Compound, Symmetry, Case, Theory, Remark, Result
zinc-blende CdTe, F-43m, "P migration by the vacancy mechanism, path: the lowest for long-range travel, on Te's site, paired with a vacancy of Te, charge +1", DFT (PBEsol), not checked against measurements, "lowest principal value of the migration dipole tensor, P_saddle − ⟨P_ground⟩ with the ground state averaged over its orientations (positive when it dilates the lattice) -10.5 eV; second-largest eigenvalue of the migration dipole tensor P_sad − ⟨Pgs⟩, ground state averaged over its orientations, positive sign for dilation -8.8 eV; largest eigenvalue of ΔPij = Pij(saddle) − ⟨Pij(ground state)⟩ averaged over orientations (positive for lattice expansion) -1.5 eV"
amorphous gallium zinc oxide with an atomic Ga:Zn ratio of 1:5, -, "O atom (bonded to 1 Ga and 2 Zn at 1.81 to 1.99 Å), defect-free, melt-quenched sample 6", r2SCAN meta-GGA, such values missed their lab check; a learned potential made the glass, electric quadrupole coupling constant C_Q of the O-17 nucleus 5.28 MHz; η (EFG) 0.57
monolayer MoTe₂ with an adsorbed Fe_2 cluster, -, no reaction with the surface, rev-vdW-DF2, the same calculation in r2SCAN+rVV10 missed its lab check; an atom lies within the surface; rests on an intact structure that is metastable against reacting with the surface, "heaped or upright form energy, taken relative to the flat-lying form -1.17 eV"
the reaction CCHCHCHO* + O* → CCHCHCO* + OH* on Pt(111), -, -, rev-vdW-DF2, this method missed its lab check, activation barrier from reactants adsorbed at infinite separation 1.12 eV
"initially bare ZrN(100), after adsorbing 4.8 Br per nm²", -, 0.84 nm² cell, r2SCAN+rVV10, -, number of broken back bonds per cell 0
Mo, #229, "Ru_Mo-O_i pair, 108-site supercell, pair distance 2.75 Å, no shared host neighbors, O coordinated to 5 Mo", r2SCAN meta-GGA, -, relaxation volume change ΔV_rel on pairing 0.7 Å3; largest displacement among the host lattice atoms 0.32 Å; Bader charge on Ru -0.75 e; shortest Ru-Mo interatomic distance 2.63 Å; Ru off-site displacement 0.16 Å; Bader charge on O -1.24 e
pristine Ru(0001) slab, -, "band of the antisymmetric C-H stretch of CH2 bonded to C and three Ru (one mode per cell) at the reacting site after the step ZnEt* → Zn* + Et* (earlier: ZnEt2 dissociates at its bond to Et), in-plane cell area of 1.0 nm²", DFT (PBEsol), the product may have lower forms, d_avg of the bonds involved in the stretching mode 1.183 Å
"Mg,Nb-codoped polar orthorhombic ZrO₂ (Pca2₁) with 3.12% Mg and 6.25% Nb on the cation sites", -, "0 GPa, one Zr₂₉Nb₂MgO₆₄ quasirandom supercell, spatially uniform +P to −P switching, tetragonal pathway", r2SCAN+rVV10, -, "average anion displacement during polarization switching, measured against the cations 0.566 Å; path-averaged dynamical charge of the anion -1.98 e"
amorphous gallium zinc oxide with an atomic Ga:Zn ratio of 1:1, -, "Ga atom (bonded to 4 O; 3.54 Å from the defect) at interstitial H (charge +1; as a hydroxyl; nearest metals Ga at 2.4 Å, Zn at 2.6 Å, Ga at 2.7 Å, Zn at 2.9 Å and Ga at 3.1 Å)", HSE06 on r2SCAN geometries, such values missed their lab check; a learned potential made the glass, ⁷¹Ga QCC (C_Q) 24.6 MHz
amorphous In-Ga oxide (In:Ga = 1:1), -, "O atom (of a hydroxyl; neighbours Ga at 2.06 Å (which has 5 O), In at 2.24 Å (4 O), In at 2.30 Å (5 O); H at 0.977 Å; 0.98 Å from the defect) at interstitial H (charge -1; as a hydroxyl; nearest metals Ga at 2.6 Å, In at 2.7 Å, In at 2.9 Å, In at 2.9 Å and Ga at 2.9 Å)", r2SCAN ΔSCF, "a learned potential made the glass; metals trap two of the electrons, and in HSE06 such forms are almost never as stable as charge +1; without the cell's charged background, about 0.2 eV higher per unit of positive charge", core-electron binding energy shift ΔCEBE of O 1s from the O mean in the defect-free film 1.21 eV
amorphous ZrF₄ (a-ZrF₄), -, "reaction ZrBr* + F* + SiBr4(g) → ZrBr2* + SiFBr3(g) at a top Zr atom (originally bonded to 6 F), surface area of 1.39 nm² per cell", HSE06-D3(BJ)//r2SCAN+rVV10, not checked against measurements; one site of one small amorphous model, reaction energy of the ligand uptake step 0.03 eV
bond scission in Si₂H₆* yielding SiH₃SiH₂* + H* on Si-terminated TaSi₂(101̄2) after adsorption of an additional 11.8 Si atoms nm⁻², -, in-plane cell area 1.53 nm², optB88-vdW//rev-vdW-DF2, not checked against measurements, "energy change of the surface reaction, each species adsorbed on its own -1.16 eV"